Calculations on IOF3 (space group P212121) with hybrid DFT (HSE06) yield a computed minimum direct band gap of 4.93 eV, a computed electronic band gap E_g with SOC included of 4.51 eV and a computed E_g^dir (with SOC) of 4.58 eV.